* single layer of NbOI₂-structured TaOFCl with Cl and F alternating on the bridging sites and the metal atoms paired across Cl, in a form with no polar shift, on its own relaxed lattice: r2SCAN (remark: not checked against measurements; it has no polar well) energy relative to the polar form 0.0 meV per 8-atom cell
* NbOI₂-type NbOBr₂ monolayer, at +2% strain along the halogen-bridged axis with the other axis held, in a form with the cell's two metals shifted opposite ways, on the polar form's lattice: r2SCAN (remark: not checked against measurements) energy relative to the polar form 7.37 meV per 8-atom cell
* an NbOI2-type monolayer of TiOBr2, in a form with no polar shift, on the polar form's lattice: r2SCAN (remark: not checked against measurements) energy relative to the polar form 230.62 meV per 8-atom cell